Simulation summary

| compound | space group | case | theory | remark | magnetization M [Bohr magnetons per atom] |
|---|---|---|---|---|---|
| CoNiS$_2$ | P$\bar{4}$m2 | +1.5% uniaxial deformation along [100] | r²SCAN+rVV10 | - | 0.00 |
| Al$_4$Zn$_2$PdNiEu$_2$ | Amm2 | - | r2SCAN | - | 1.39 |
| Fe2CrCSn | P4/mmm | +1.5% uniaxial strain along [001] | PBEsol | - | 0.55 |
| Co$_4$NiNb | F$\bar{4}$3m | - | r2SCAN | - | 1.04 |
| Zn$_2$FePd$_3$ | P4/mmm | - | MS-B86bl | - | 0.60 |
| FeBaAsO$_6$ | P312 | - | PBEsol+U | not the ground state | 0.33 |
| Ti$_2$Te | P6$_3$/mmc | at the lattice parameters of Pt$_2$Te | r2SCAN | - | 0.69 |
| InNdOSe$_2$ | P4/nmm | P = 3 GPa | BEEF-vdW | - | 0.60 |
| CoZn$_2$MnSe$_4$ | P$\bar{4}$2m | - | HSE03 | - | 1.00 |
| NiZnAl | P42/mmc | on the lattice of NiZnGa | r2SCAN | - | 0.00 |
| In$_2$CdNi$_9$ | P$\bar{3}$m1 | - | PBEsol | - | 0.23 |
| FeCo2Ni5 | P2/m | - | optB88-vdW | - | 1.10 |